We ran r2SCAN on Ag$_8$Ga$_2$Sb (silver gallium antimonide) (C2/m, No. 12) and found that its bulk modulus B$_0$ is 91 GPa.
We ran HSE06 on the (100) surface of K2NaSbO4 (I-4) (9.2 Å film) (remark: doubtful: it includes the strain energy of another functional's geometry) and found that its E$_{surf}$ is 0.34 J m-2.
We ran rSCAN on Ta$_2$VMn$_3$ intermetallic (P6$_3$/mmc, No. 194) (remark: doubtful) and found that its DOS near E$_F$ (about ±0.4 eV) is 0.789 states/eV per atom, its spin polarisation of the electronic states near the Fermi level is 25.24 % and its maximum spin magnetic moment on a single atom is 2.180 Bohr magnetons.
We ran PBEsol on a (010)-oriented surface of Mg$_2$AgInS$_4$ (magnesium silver indium sulfide) (Cm, No. 8) (slab thickness = 10.1 Å) and found that its calculated bandgap energy is 1.24 eV.
We ran r2SCAN+rVV10 on the (10-10) surface of PdNi5 (P-3m1) (6.6 Å film) and found that its E$_{surf}$ is 2.45 J m-2.
When the (11-20) surface of Ga4BP5 (R3m) (7.4 Å film) is calculated with rMS-RPBEl, the calculated bandgap energy is 1.29 eV.
We ran r2SCAN on the (100) surface of LaZr2Ir2 (I4/mmm) (4.5 Å film) and found that its DOS near E$_F$ (about ±0.2 eV) is 0.982 states/eV per atom.
When a (11$\bar{2}$0)-oriented surface of V$_2$CGe MAX phase (slab thickness = 5.9 Å) is calculated with HSEsol, the WF is 4.20 eV.
When N replacing O (next to 2 Ru) in Ba$_2$TiRuO$_6$ (barium titanium ruthenium oxide) (P4/mmm, No. 123) (1 in every 18 substituted) is calculated with HSE06, the DOS near E$_F$ (about ±0.4 eV) is 0.140 states/eV per atom.
When the (001) surface of MnB (Cmcm) (4.4 Å film) is calculated with HSEsol (remark: doubtful: it includes the strain energy of another functional's geometry), the E$_{surf}$ is 2.90 J m-2.
We ran PBEsol on a (010) thin film of CaMg$_2$Cu$_2$ intermetallic (thickness ≈ 9 Å, indices referred to the ordered cell, Hg substituted for the outermost Mg) and found that its calculated bandgap energy is 0.00 eV.
When Fe$_4$NiGa$_2$ intermetallic (C2/m, No. 12) is calculated with PBEsol, the net magnetic moment μ is 1.18 μ_B/atom.